DFT results

| Compound | Symmetry | Case | Theory | Result |
|---|---|---|---|---|
| LiNbO3-type ZnSnO3 | R3c | W substituting for Zn, 1 in 8 | r2SCAN+D3(BJ) | substitution energy 3.04 eV |
| SrAg6F8 | R-3 | O substituting for F (7-fold site), 1 in 24 | DFT (r2SCAN) | cell length a 9.426 Å; cell parameter along the c axis 9.062 Å; average nearest-neighbor distance at the 7-coordinate dopant site 2.511 Å; change in cell volume per atom -0.845 % |
| rhombohedral AgSn2TeSe3 | R-3m | neutral selenium-on-silver antisite, supercell of 28 atoms | DFT (r2SCAN) | mean radial shift ⟨Δr⟩ of the defect's first neighbours (negative if inward) -0.124 Å; displacement d_max of the most displaced host atom 0.228 Å |
| cubic Ba2ZrSnO6 | Fm-3m | arsenic at the oxygen position, on 1 of 24 sublattice sites | DFT-PBEsol | net spin magnetic moment per cell 1 μB; maximum spin magnetic moment on a single atom 0.337 μB |